{"compound": "ZB InAs", "system": "hydrogen at the arsenic position (H(As)), q = +2, H displaced from the lattice site on relaxation, similar to a vacancy–interstitial complex", "method": "r²SCAN", "remark": "the host's gap nearly or wholly closes in this functional", "stretching force constant between H and In (the 2 nearest In among the neighbors of H and of its starting site) [eV/Å²]": 0.4, "stretching force constant between H and In (the 3rd to 4th nearest In among the neighbors of H and of its starting site) [eV/Å²]": -0.1}